At the hybrid DFT (HSE06) level, Pt3Ge2 (Cmcm) (r2SCAN structure, axes a < c < b) shows a ⟨vF⟩ of 8.87 ×10⁵ m/s. According to transition-state theory on CCSD(T)//PBE0-D3(BJ), the gas-phase reaction GaH2(OSiMe3) → GaH + SiMe3(OH) (remark: not checked against measurements) has a log10[k∞(200 °C)/s⁻¹] of -12.8, a log10[k∞(300 °C)/s⁻¹] of -8.1 and a log10[k∞(400 °C)/s⁻¹] of -4.9. At the RPBE level, Si_{Al} in titanium trialuminide (Al3Ti) (I4/mmm, #139) (the 4d Al site, D022 structure) (remark: not checked against measurements) shows an E_f − E_f,min for Si sites, Al-rich limit bounded by zero native defect formation energy of 0.06 eV, an E_f − E_f,min for Si sites, Ti-rich limit bounded by zero native defect formation energy of 0.06 eV and a defect formation energy relative to the lowest-energy Si site, with chemical potentials halfway between their extremes of 0.06 eV. According to RPBE//r²SCAN+rVV10, the removal of one surface atom as H2O(g) on hydroxylated bixbyite In2O3(111), with 3.4 bridging OH per nm², after adsorbing 0.6 HCl per nm² (1.78 nm² cell) (remark: not checked against measurements; a rebuilt layer, which a real surface needn't reach; an upper bound) has an E_rem, lowest value among the sites found, any ligands sourced from the surface of 0.57 eV.